Computed values

Sc4Ir2In (R-3m), Pd substituting for Ir, 1 in 8
functional: r2SCAN
lattice constant a: 4.672 Å
lattice parameter c: 22.30 Å
average nearest-neighbor distance at the 11-coordinate dopant site: 2.999 Å
change in average atomic volume: 0.674 %

CoPt4Pd (P4/mmm, no. 123)
functional: r2SCAN
lattice constant a: 2.734 Å
lattice parameter c: 11.71 Å
density: 17.95 g/cc
avg. NN distance r_NN: 2.682 Å
mean Pt–neighbor distance (12 nearest neighbors): 2.757 Å

Ba2TiPbO6 (Fm-3m, no. 225)
functional: r2SCAN
lattice constant a: 8.277 Å

Al7P4Sb3 (R3, no. 146), Te-for-Sb substitution, 1 in 12
functional: r2SCAN
lattice constant a: 10.78 Å
lattice parameter c: 9.973 Å
average nearest-neighbor distance at the 4-coordinate dopant site: 2.724 Å
change in average atomic volume: -0.219 %

Zn3Al2O6 (R3m)
functional: r2SCAN
lattice constant a: 3.100 Å
lattice parameter c: 41.40 Å

wurtz-stannite Cu2HgSiS4, vanadium-for-Si substitution, 1 in 4
functional: HSE06
lattice constant a: 7.651 Å
b: 6.528 Å
lattice parameter c: 6.308 Å
average nearest-neighbor distance at the 4-coordinate dopant site: 2.222 Å
change in average atomic volume: 0.744 %

HfPtCuIn (F-43m, no. 216)
functional: r2SCAN
lattice constant a: 6.475 Å
density: 13.51 g/cc
avg. NN distance r_NN: 2.804 Å
minimum atomic pair distance r_min: 2.804 Å

ordered Ga0.75Al0.25Sb (Amm2, no. 38), Te-for-Sb substitution (next to 4 Ga), 1 in 16
functional: r2SCAN
lattice constant a: 4.390 Å
b: 8.725 Å
lattice parameter c: 12.26 Å
average nearest-neighbor distance at the 4-coordinate dopant site: 2.764 Å
change in average atomic volume: 1.119 %

Hg2Zn4SeTe5 (Cm, no. 8), Cd-for-Hg substitution (next to 2 Se and 2 Te), 1 in 6
functional: r2SCAN
lattice constant a: 14.52 Å
b: 4.377 Å
lattice parameter c: 12.43 Å
average nearest-neighbor distance at the 4-coordinate dopant site: 2.758 Å
change in average atomic volume: -0.051 %

VMo8 (I4/mmm, no. 139)
functional: r2SCAN
lattice constant a: 9.393 Å
lattice parameter c: 3.134 Å
density: 9.833 g/cc
avg. NN distance r_NN: 2.701 Å
minimum atomic pair distance r_min: 2.698 Å

MoP2 (Cmc2_1, no. 36), Sb-for-Mo substitution, 1 in 12
functional: r2SCAN
lattice constant a: 3.212 Å
b: 11.29 Å
lattice parameter c: 5.042 Å
average nearest-neighbor distance at the 7-coordinate dopant site: 2.702 Å
change in average atomic volume: 3.210 %

MgHN (Ama2, no. 40)
functional: HSE06
lattice constant a: 5.530 Å
b: 4.566 Å
lattice parameter c: 4.529 Å
density: 2.284 g/cc
avg. NN distance r_NN: 1.394 Å
minimum atomic pair distance r_min: 1.031 Å

TaIr (I41/amd), Ti substituting for Ta, 1 in 18
functional: r2SCAN
lattice constant a: 3.895 Å
lattice parameter c: 8.366 Å
average nearest-neighbor distance at the 12-coordinate dopant site: 2.810 Å
change in average atomic volume: -0.338 %

ScPdGa4 (P21/m), Pb substituting for Ga (10-fold site), 1 in 16
functional: r2SCAN
lattice constant a: 4.260 Å
b: 6.648 Å
lattice parameter c: 7.609 Å
average nearest-neighbor distance at the 10-coordinate dopant site: 3.101 Å
change in average atomic volume: 2.998 %

n = 2 Ruddlesden–Popper Sr3Ti2O7, P-for-O substitution (site 1 of 3), 1 in 28
functional: HSE06
lattice constant a: 3.913 Å
lattice parameter c: 20.81 Å
average nearest-neighbor distance at the 2-coordinate dopant site: 2.343 Å
change in average atomic volume: 3.654 %

GeSe2 (Fdd2, no. 43), C-for-Ge substitution (site 1 of 2), 1 in 12
functional: r2SCAN
lattice constant a: 12.42 Å
b: 23.49 Å
lattice parameter c: 7.402 Å
average nearest-neighbor distance at the 4-coordinate dopant site: 1.995 Å
change in average atomic volume: -1.674 %